crystal  symmetry  case  method  remark  result  experimental value
Al8AsP3Sb4  R-3m  -  SCAN+rVV10  -  electronic DOS in a window of about ±0.4 eV centered on the Fermi energy 0.328 states/eV per atom  -
Sr2NiCuSb2  P-6m2  Al substituting for Ni, 1 in 4  r2SCAN meta-GGA  doubtful  electronic DOS in a window of about ±0.4 eV centered on the Fermi energy 0.312 states/eV per atom  -
Y2Nb16C9  C2/m, monoclinic  close pair  HSE06 hybrid DFT  -  electronic DOS in a window of about ±0.4 eV centered on the Fermi energy 0.384 states/eV per atom  -
MoV4SSe9  R3m  -  rVV10  -  electronic DOS in a window of about ±0.4 eV centered on the Fermi energy 0.345 states/eV per atom; spin polarization near the Fermi level -37.84 %; maximum spin magnetic moment on a single atom 0.925 Bohr magnetons  -
CrPt  P4/mmm, tetragonal  -  DFT-LDA  -  electronic DOS in a window of about ±0.4 eV centered on the Fermi energy 1.236 states/eV per atom; spin polarization near the Fermi level 11.96 %; maximum spin magnetic moment on a single atom 0.421 Bohr magnetons  CrPt (CuAuI type, P4/mmm): ordered moment 2.24 μB (for Cr, 300 K, atomically ordered)
Cd2Si  Fm-3m, cubic  -  HSE06 hybrid DFT  -  electronic DOS in a window of about ±0.4 eV centered on the Fermi energy 0.166 states/eV per atom  -
Sr2Pt3Ga4Sn  P-4m2  -  SCAN+rVV10  -  electronic DOS in a window of about ±0.4 eV centered on the Fermi energy 0.447 states/eV per atom  -
BaPt2Zn2  I4/mmm, tetragonal  Va_Ba⁰ center, 25-atom cell  HSE03  -  electronic DOS in a window of about ±0.4 eV centered on the Fermi energy 0.301 states/eV per atom  -
Al8C3N4  R-3m, rhombohedral  Cu_Al center (next to 1 C and 3 N), 1 in 24  DFT (PBEsol)  -  electronic DOS in a window of about ±0.4 eV centered on the Fermi energy 0.202 states/eV per atom; spin polarization near the Fermi level -18.44 %; net μ_spin per cell 1.489 Bohr magnetons; maximum spin magnetic moment on a single atom 0.408 Bohr magnetons  -
Y2Pt2Sn  P4/mbm, tetragonal  -  r2SCAN meta-GGA  -  electronic DOS in a window of about ±0.4 eV centered on the Fermi energy 0.457 states/eV per atom  -
Mn2AlZn  P4/mmm, tetragonal  -  SOGGA  -  electronic DOS in a window of about ±0.4 eV centered on the Fermi energy 0.653 states/eV per atom; spin polarization near the Fermi level -38.05 %; maximum spin magnetic moment on a single atom 2.729 Bohr magnetons  -
ScZr9In2  P4/mmm, tetragonal  -  AM05  -  electronic DOS in a window of about ±0.4 eV centered on the Fermi energy 1.160 states/eV per atom  -
TaPd2  Immm  W substituting for Pd, 1 in 18  r2SCAN+rVV10  -  electronic DOS in a window of about ±0.4 eV centered on the Fermi energy 0.630 states/eV per atom  -
In3GeO6  Cmc2_1, orthorhombic  Ge_In⁰ center (5-fold site), 40-atom cell  BEEF-vdW  -  electronic DOS in a window of about ±0.4 eV centered on the Fermi energy 0.087 states/eV per atom  -
Y3IrRhPtZn3  P3, trigonal  Co_Rh center, 1 in 6  DFT (PBEsol)  -  electronic DOS in a window of about ±0.4 eV centered on the Fermi energy 0.556 states/eV per atom  -
SrAgIn2  Cmcm  neutral Sr vacancy, 32-atom cell  r2SCAN meta-GGA  -  electronic DOS in a window of about ±0.4 eV centered on the Fermi energy 0.390 states/eV per atom  -
Fe4CoNi15  P4/mmm, tetragonal  -  r2SCAN meta-GGA  -  electronic DOS in a window of about ±0.4 eV centered on the Fermi energy 0.715 states/eV per atom; spin polarization near the Fermi level -62.51 %; maximum spin magnetic moment on a single atom 3.197 Bohr magnetons  -
NbPtGe  P21/m  -  optB88-vdW  -  electronic DOS in a window of about ±0.4 eV centered on the Fermi energy 0.526 states/eV per atom  -
Cr3C2  Cmcm  In substituting for Cr (site 1 of 2), 1 in 18  HSE06 hybrid DFT  -  electronic DOS in a window of about ±0.4 eV centered on the Fermi energy 0.423 states/eV per atom  -
ZrSbSe  C2/m, monoclinic  Ge_Sb center, 1 in 10  HISS  -  electronic DOS in a window of about ±0.4 eV centered on the Fermi energy 0.169 states/eV per atom  -
BaIrP  P2_13, cubic  Va_Ba⁰ center, 48-atom cell  HSE06 hybrid DFT  -  electronic DOS in a window of about ±0.4 eV centered on the Fermi energy 0.332 states/eV per atom  -
SrNiAl2  R3m, rhombohedral  Ag_Ni center, 12.5% Ag  DFT (PBEsol)  -  electronic DOS in a window of about ±0.4 eV centered on the Fermi energy 0.586 states/eV per atom  -
ScZn2Ga  P4/mmm, tetragonal  Ge_Ga center, 25% Ge  DFT-LDA  -  electronic DOS in a window of about ±0.4 eV centered on the Fermi energy 0.470 states/eV per atom  -
Ti2NbGe2  P4/mbm, tetragonal  Va_Nb⁰ center, 40-atom cell  DFT (PBEsol)  -  electronic DOS in a window of about ±0.4 eV centered on the Fermi energy 0.603 states/eV per atom  -